Simulation summary

Mg(OH)2/MoSeTe heterobilayer; r2SCAN+rVV10; binding energy per unit area: 14.5 meV/Å^2; interlayer separation: 2.72 Å; interface dipole potential step: -0.173 eV